Computed values

## Ta2F in Fmmm, neutral native fluorine interstitial, 36-atom supercell, Ta-rich conditions
PBEsol results
formation energy: -0.89 eV

## TaWC in P3m1, neutral tantalum monovacancy, 27-atom cell, μi = μi(pure element)
r2SCAN+SOC results
remark: doubtful: it includes the strain energy of another functional's geometry
formation energy: 4.04 eV

## SnGe3Si2N8 in Pm, neutral nitrogen monovacancy (site 8 of 8), 28-atom cell, μi = μi(pure element)
r2SCAN+D3(BJ)-ATM results
remark: doubtful: it includes the strain energy of another functional's geometry
formation energy: 4.66 eV

## CdZn4S4Te in Cm, neutral Te-on-S antisite (site 4 of 4), 30-atom cell, from the pure elements
PBEsol results
remark: doubtful: it includes the strain energy of another functional's geometry
formation energy: 0.47 eV

## ordered Hf0.5Zr0.5Mo2 in F-43m, neutral molybdenum monovacancy, 24-atom cell, μi = μi(pure element)
MACE-MPA-0 (machine-learned potential) results
formation energy: 2.50 eV

## Zn2SiO4-II, neutral silicon monovacancy, 28-atom cell, μi = μi(pure element)
r2SCAN+rVV10 results
formation energy: 14.69 eV

## Li6ZnCl8 in Fm-3m, neutral copper in an interstitial position, 30-atom cell, μi = μi(pure element)
MACE-MPA-0+D3(BJ) (machine-learned potential) results
formation energy: 1.72 eV

## Ga2TeSe, neutral Te-on-Ga antisite (next to 1 Ga and 3 Te) in a sheet, 36-atom cell, from the pure elements
PBE results
remark: doubtful: it includes the strain energy of another functional's geometry
formation energy: 2.38 eV